r2SCAN+rVV10 predicts that Zr$_\text{Bi}$ in BiSbTe$_3$ [P2/m, No. 10] (ordered alloy) has a Q$_{Bader}$(Zr), q = +1 of 1.79 e.
transition-state theory on r2SCAN+rVV10 predicts that hexafluoroacetylacetone (enol) adsorbed on methylated amorphous SiO$_2$ with 2.8 × 10¹⁴ Si-CH$_3$/cm² and 1.4 × 10¹⁴ OH/cm² (SiOCH model) (A = 1.45 nm² per cell) (remark: not checked against measurements; one patch of a glass that a learned potential made; the slab may have a lower form) has an Arrhenius activation energy for molecular desorption (250 °C) of 0.74 eV, a log10(A$_{des}$ / s⁻¹) for molecular desorption at 250 °C of 18.2, a decadic logarithm of the molecular desorption rate constant in s⁻¹ at 150 °C of 9.3, a decadic logarithm of the molecular desorption rate constant in s⁻¹ at 250 °C of 11.0, a decadic logarithm of the molecular desorption rate constant in s⁻¹ at 350 °C of 12.2 and a decadic logarithm of the molecular desorption rate constant in s⁻¹ at 450 °C of 13.0.
rev-vdW-DF2//r2SCAN+rVV10 gives the etch step (*Ge)2(*GeCl)SiCl → the surface without it + SiCl2(g) (SiCl2 leaving, with its neighbour's Cl) on (2×1)-reconstructed Si$_{0.5}$Ge$_{0.5}$(100) surface with each dimer atom terminated by one chlorine atom (at the Si that starts bonded to Cl at 2.04, Ge at 2.38, Ge at 2.39 and Ge at 2.46 Å, whose 2.39 Å bond breaks, whose 2.38 Å bond breaks, whose 2.46 Å bond breaks, 1.22 nm² cell) (remark: r2SCAN+rVV10 missed its lab check on desorption; for the first to leave a perfect terrace; one random arrangement of the alloy) a ΔE$_{rxn}$ (to separated products) of 3.37 eV and a desorption energy E$_{des}$ of the volatile product of 0.74 eV.
scalar-relativistic Hartree-Fock gives the isolated neutral Cu–Zr diatomic system (lowest state identified, atoms colliding head-on, vs. initial relative kinetic energy) (remark: not checked against measurements) a r$_{min}$(E = 3000 eV) of 0.4232 angstrom.
transition-state theory on r2SCAN+rVV10 gives the reaction Si-H* + Mo(NMe2)4 → Si-Mo(NMe2)3* + HNMe2 (Mo(NMe2)4 = tetrakis(dimethylamido)molybdenum) on 2×1-reconstructed Si(100) with both atoms of each dimer terminated by one H apiece (cell footprint 1.18 nm², gas pressure set to 10 Pa) (remark: this method missed its lab check on sticking probabilities; a higher saddle may lie on the way) a decadic logarithm of the reaction probability per incident molecule at 250 °C of -5.8.
RPBE//rev-vdW-DF2 predicts that the reaction Mo((CH3)3CN)2(N(CH3)2)N* → Mo((CH3)3CN)2(N(CH3)2)* + N* on Mo/N-terminated β-Mo2N(001) (remark: the program warned about an electronic state) has a reaction barrier measured from the adsorbed reactant of 0.82 eV.
PBE0-D3(BJ)//ωB97X-D3(BJ) predicts that the gas-phase dissociative ionization e⁻ + IrO2 → IrO⁺ + O + 2 e⁻ (remark: not checked against measurements; includes a large, rough spin-orbit shift) has a thermochemical reaction threshold ΔE(0 K) of 14.55 eV.
optB88-vdW//rev-vdW-DF2 predicts that CH$_3$NH$_2$* ⟶ CH$_3$NH* + H* at the Si-terminated (011) facet of RhSi (MnP structure type, lattice constants b < a < c) (remark: not checked against measurements) has an energy of reaction with all species adsorbed separately of -0.01 eV.
scalar-relativistic r2SCAN gives the isolated neutral N–Zn diatomic system (lowest unrestricted SCF solution located) an expectation value of the S² operator with the atoms 0.9 Å apart of 0.77, an expectation value of the S² operator with the atoms 1 Å apart of 0.77, an expectation value of the S² operator with the atoms 1.1 Å apart of 0.76, an expectation value of the S² operator with the atoms 1.2 Å apart of 0.76, an expectation value of the S² operator with the atoms 1.3 Å apart of 0.77 and an expectation value of the S² operator with the atoms 1.4 Å apart of 0.79.
PBEsol on HSE06 geometries predicts that the (F$_\text{O}$–V$_\text{N}$) defect complex in sinoite (Si$_2$N$_2$O) (charge -1, spin 1/2, about C1 symmetry, nucleus: F with 1 Si at 1.68 Å, part of the defect, 1.68 Å from the atom with the most spin) has a Voronoi spin population of the atom of 0.019 electrons.
ωB97M-V//ωB97X-D3(BJ) gives gaseous Ru(CO)(PH3) (name: carbonyl(phosphine)ruthenium) (remark: a ground state's spin is unsure) a Ru 4d weight in the hole orbital created by vertical ionization of 100 % and an rms radius of the orbital vacated by ionization without geometry relaxation of 1.1 angstrom.
RPBE on r2SCAN geometries gives Na$_\text{W}$ in WSi$_2$ [I4/mmm, No. 139] (element-rich limits at μ$_i$ = μ$_i$(pure element) or where a vacancy formation energy reaches zero, other compounds neglected) (remark: not checked against measurements; may not be converged with the cell's size) a Na impurity formation energy in the W-rich limit, referenced to bulk Na of 4.12 eV and a Na impurity formation energy in the Si-rich limit, referenced to bulk Na of 3.21 eV.
ωB97M-V//ωB97X-D3(BJ) gives the gas-phase dissociative electron attachment e⁻ + SH(OMe) → SH + OCH3⁻ (remark: not checked against measurements) a thermochemical reaction threshold ΔE(0 K) of 1.07 eV.
r2SCAN-D4/SMD//B3LYP-D4 predicts that the aqueous reaction NH2OH + GeH2(GeH3)2 → GeH2(GeH3)(ONH2) + GeH4 (undissociated molecules at 1 mol/L in pure water, no explicit solvent) (remark: checked against only a few measurements) has a ΔG$_{rxn}$ at 25 °C of 15.8 kJ/mol.
RPBE//rev-vdW-DF2 predicts that the reaction CoH* → Co* + H* on the Co/Si-terminated CoSi(100) surface (remark: the top lies below the separated reactants or products) has a reaction barrier measured from the adsorbed reactant of 0.35 eV.
transition-state theory on ωB97M(2)//PBE0-D3(BJ) with Lindemann falloff gives the gas-phase reaction Al(CH3CH(CH2)CH3)Br2 → AlHBr2 + CH3C(CH2)CH3 (remark: the same calculation in ωB97M-V missed its lab check on main-group rates) a base-10 logarithm of the reaction rate constant in s⁻¹ at 300 °C in N$_2$ at 100 Pa of 1.2.